[SCAN+rVV10] Ag2 Ga2 La1 in I4/mmm: DOS near E_F (about ±0.2 eV) = 0.502 states/eV per atom
[HSE06 hybrid DFT] Au2 In2 Sb1 in P3m1: DOS near E_F (about ±0.2 eV) = 0.326 states/eV per atom
[GGA-PBEsol] Ag5 Au1 in C2/m, pressure: 16 GPa: DOS near E_F (about ±0.2 eV) = 0.238 states/eV per atom
[DFT-LDA] N1 Ni1 Zn1 in P4/mmm, at the lattice parameters of MgNiN (remark: doubtful: the average over energy may be far from the value at the Fermi level itself, and can even change the other way): DOS near E_F (about ±0.2 eV) = 0.740 states/eV per atom